DFT results

With DFT-r2SCAN, we obtain for orthorhombic MgZn<sub>3</sub>STe<sub>3</sub> in Amm2 (uniaxial strain ε = +2% along [100]) a m<sub>e</sub>* of 0.15 m0.
With AM05, we obtain for trigonal Li<sub>2</sub>AgF<sub>3</sub> in P-3m1 (P = 6 GPa) a m<sub>e</sub>* of 1.08 m0.
Calculations on ZrS3 in P21/m (+4.5% shear strain between [001] and [010]) with rev-vdW-DF2 yield a m<sub>e</sub>* of 0.76 m0.
With DFT-r2SCAN, we obtain for orthorhombic Mg<sub>2</sub>Zn<sub>3</sub>S<sub>5</sub> in Imm2 (uniaxial strain ε = -1% along [010]) a m<sub>e</sub>* of 0.23 m0.
Calculations on monoclinic MgAg<sub>2</sub>MnO<sub>4</sub> in P2/m with DFT-PBEsol (remark: doubtful: the gap is so narrow that the bands may be inverted) yield a m<sub>e</sub>* of 1.14 m0.
Calculations on trigonal Pb<sub>3</sub>Zn<sub>3</sub>Se<sub>5</sub>Te in P3m1 with DFT-PBEsol yield a m<sub>e</sub>* of 0.81 m0.
With DFT-r2SCAN, we obtain for rhombohedral Rh<sub>4</sub>Sb<sub>4</sub>SeS<sub>3</sub> in R3 (under biaxial strain of +1.5% in the (0001) plane) (remark: doubtful) a m<sub>e</sub>* of 1.93 m0.
With r2SCAN-L, we obtain for orthorhombic PbH<sub>3</sub>Br in Cmc2<sub>1</sub> (P = 5 GPa) a m<sub>e</sub>* of 0.30 m0.